Simulation summary

Task: estimate the mBEEF result for PbS in Pm-3m.
Answer: density of states within about 0.2 eV of the Fermi level 0.207 states/eV per atom and mean Fermi velocity 3.532 10⁵ m/s

Q: What does GGA-PBEsol give for AuCuFe₂O₄ in P6̄m2, no. 187 (under biaxial strain of +1.2% in the (0001) plane) (remark: doubtful: it relaxed to a cell whose proportions differ from the given one's by over 8%)?
A: The density of states within about 0.2 eV of the Fermi level is 0.897 states/eV per atom, the spin polarisation near the Fermi level is -93.33 %, the largest spin moment on one atom is 0.991 μB, the energy relative to the unstrained cell is 2.110 meV/atom and the mean in-plane stress, positive in tension is 2.767 GPa.

Q: What does MS2 give for TiRuCoCu in Pmmm?
A: The density of states within about 0.2 eV of the Fermi level is 0.518 states/eV per atom, the mean Fermi velocity is 4.248 10⁵ m/s, the spin polarisation near the Fermi level is -36.36 % and the largest spin moment on one atom is 1.389 μB.

Q: What does r²SCAN give for Fe5Ir4 in I4/mmm (+3.6% shear strain between [110] and [001]) (remark: not the ground state)?
A: The density of states within about 0.2 eV of the Fermi level is 0.908 states/eV per atom, the spin polarisation near the Fermi level is -4.87 % and the largest spin moment on one atom is 2.834 μB.